Calculated properties

With DD-RSH-CAM, we obtain for a beryllium dopant on a magnesium site (Be$_{\mathrm{Mg}}$) in ordered Mg$_{0.5}$Zn$_{0.5}$O [Pmc2$_{1}$] (an ordered alloy) a nearest-neighbour Be–O distance, charge state +2 of 1.58 angstrom, a displacement of Be from the lattice site in charge state +2 of 0.28 angstrom, a nearest-neighbour Be–O distance, charge state +1 of 1.60 angstrom, a displacement of Be from the lattice site in charge state +1 of 0.54 angstrom, a nearest-neighbour Be–O distance, charge state 0 of 1.70 angstrom and a displacement of Be from the lattice site in charge state 0 of 0.03 angstrom.
Calculations on a beryllium dopant on a silicon site (Be$_{\mathrm{Si}}$) in hafnium(IV) silicate (HfSiO$_{4}$) [I4$_{1}$/amd] with r2SCAN yield a nearest-neighbour Be–O distance, charge state -1 of 1.61 angstrom, a displacement of Be from the lattice site in charge state -1 of 0.12 angstrom, a nearest-neighbour Be–O distance, charge state -2 of 1.63 angstrom and a displacement of Be from the lattice site in charge state -2 of 0.01 angstrom.